DFT results

Within r²SCAN with HSE06 band edges, a Cdᵢ center in Cd₂(SO₄)(OH)₂ in C2/c (in the growth that favours it most) (remark: further charges may be stable) is found to have a defect formation energy at the valence band maximum (q = +1) of -0.02 eV.
Within r²SCAN with HSE06 band edges, a Seᵢ center in Mg₃SeS₂ in Immm (in the growth that favours it most) is found to have a defect formation energy at the valence band maximum (q = +1) of 1.82 eV.
Within r²SCAN+SOC, n-type conduction in SbS in P-3m1 (remark: The undoped crystal's own electrons and holes change the coefficient by 10 μV/K or more up to 10¹⁹ per cm³ at 300 K, up to 10²⁰ at 600 K and up to 10²⁰ at 900 K, and the second set's often at heavier doping and lower temperature too. Those values hang on the gap, and on giving electrons and holes the same relaxation time. r2SCAN usually makes a gap too narrow. HSE06 gives these bands a gap of 0.05 eV) is found to have a peak relaxation-time-normalized power factor at room temperature of 5.4 ×10¹⁰ W/(m K² s), a peak relaxation-time-normalized power factor at 600 K of 16 ×10¹⁰ W/(m K² s) and a peak relaxation-time-normalized power factor at 900 K of 29 ×10¹⁰ W/(m K² s).
Electrons in Bi2W2O9 in Pbcn was studied in r²SCAN+SOC, where its thermoelectric power (TEP) at 900 K with doping of 1e+18 per cubic centimetre equals -702 μV/K, its thermoelectric power (TEP) at 900 K with doping of 1e+19 per cubic centimetre equals -504 μV/K, its thermoelectric power (TEP) at 900 K with doping of 1e+20 per cubic centimetre equals -308 μV/K and its thermoelectric power (TEP) at 900 K with doping of 1e+21 per cubic centimetre equals -138 μV/K.
Within DFT-r2SCAN, iridium-193 Mössbauer spectra of Hf₃NiIr₂ZnAl₂ in Amm2 is found to have a ΔEQ(Ir) of 5.97 mm/s, a Vzz(Ir) of 38.7 ×10²¹ V/m² and a ηQ(Ir) of 0.10.
N-type conduction in InTeSe₃ in P2₁/m was studied in r²SCAN+SOC (remark: The undoped crystal's own electrons and holes change the coefficient by 10 μV/K or more up to 10²⁰ per cm³ at 300 K, up to 10²⁰ at 600 K and up to 10²¹ at 900 K, and the second set's often at heavier doping and lower temperature too. Those values, of which some even have their sign reversed, hang on the overlap, and on giving electrons and holes the same relaxation time. r2SCAN can close a real gap. HSE06 gives these bands no gap), where its peak relaxation-time-normalized power factor at room temperature equals 0.25 ×10¹⁰ W/(m K² s).
Within r²SCAN with HSE06 band edges, Si on Mg's site in Mg2SiO4 in Cmc21 (site 4a at 0 0.36 0.17, in the growth that favours it most) (remark: further charges may be stable) is found to have a defect formation energy at the valence band maximum (q = +2) of -6.30 eV, a defect formation energy at the valence band maximum (q = +1) of -0.41 eV and a defect formation energy at the valence band maximum (q = 0) of 4.51 eV.
BaPtAu3 in P63/mmc was studied in DFT-r2SCAN, where its Vzz(Pt) equals -9.82 ×10²¹ V/m² and its ηQ(Pt) equals 0.00.
TlMn₃I₈ in R-3m was studied in DFT-r2SCAN, where its Curie–Weiss temperature equals 5.6 K.
The 193Ir Mössbauer spectrum of Sr2IrPt3Si4 in P-4m2 was studied in DFT-r2SCAN, where its ΔEQ(Ir) equals -0.91 mm/s, its Vzz(Ir) equals -5.87 ×10²¹ V/m² and its ηQ(Ir) equals 0.00.
Within r²SCAN+rVV10 with HSE06 band edges, a GeBi₂Te₄/Bi₂Te₂Se heterobilayer is found to have a ΔEc (GeBi₂Te₄ relative to Bi₂Te₂Se) of 0.290 eV.
A Hf_{Ta} center in tantala in Cm (site 2a at 0.48 0 0.45, in the growth that favours it most) was studied in r²SCAN with HSE06 band edges, where its midgap formation energy equals 0.50 eV.
MnGaSe₃ in Cmc2₁ was studied in r²SCAN+SOC, where its Mn orbital moment for magnetization along the c axis equals 0.024 μB and its orbital magnetic moment of manganese with spins along the b axis equals 0.017 μB.
Within r²SCAN+SOC, CoNi in C2 is found to have a MCA constant of 0.24 MJ/m³, an E_MCA of 0.016 meV per magnetic atom, a μ₀H_K of 0.42 T, a dimensionless magnetic hardness (κ) of 0.38 and a theoretical (BH)_max of 335 kJ/m³. In the lab, Co0.5Ni0.5 (alloy, Fm-3m) shows a magnetic anisotropy constant of -0.0108 MJ/m³ (293 K, K1; composition in %).
Within DFT-r2SCAN, RhCu₆Au in P4/mmm is found to have a Vzz(Au) of -0.87 ×10²¹ V/m², a ηQ(Au) of 0.00, a magnitude of e²qQ/h at the Au site of 11.5 MHz and a highest zero-field quadrupole resonance frequency of the Au nuclei of 5.73 MHz.
Co₄Al₃Ge in Pmmm was studied in r²SCAN+SOC, where its MCA constant equals 0.020 MJ/m³ and its E_MCA equals 0.0028 meV per magnetic atom.
P-3m1 Ge2Sb2Te5(0001) on I4/mmm Bi2O2Se(103) was studied in r²SCAN+rVV10 with HSE06 band edges (remark: this method missed its lab check), where its ΔEc (Ge₂Sb₂Te₅ relative to Bi₂O₂Se) equals 0.11 eV.
Within DFT-r2SCAN, Sr₂LaMn₂O₇ in I4/mmm is found to have a Curie point Tc of 271 K, a TMF of 425 K, a Curie–Weiss temperature of 425 K, a width of the magnon spectrum of 102 meV, a spin stiffness D of 141 meV Å² and an exchange stiffness A of 2.6 pJ/m.
La₆NiIr₂ in P2₁/c was studied in DFT-r2SCAN, where its Vzz(Ir) equals -25.5 ×10²¹ V/m² and its ηQ(Ir) equals 0.12.
the tetragonal AgLaOS (001)/tetragonal Pb₂ZrTiO₆ (110) [perovskite (100)] interface was studied in r²SCAN+rVV10, where its interface dipole Δ equals 0.70 eV.
Within DFT-r2SCAN, palladseite (Pd₁₇Se₁₅) is found to have a ħω of the lowest plasmon of 19.06 eV.
CaTi₂S₄ in C2/m was studied in DFT-r2SCAN, where its Curie point Tc equals 135 K.
Pu2F5 in Ibam was studied in DFT-HSE06, where its calculated Eg equals 0.20 eV.
Within DFT-HSE06, a Ga_{Zr}-C_{O} pair in monoclinic zirconium dioxide in P2₁/c (remark: some electrons of Ga_Zr(-3) may be the host's own) is found to have a complex binding energy for Fermi level at the conduction band minimum (energy released on pairing) of 0.19 eV.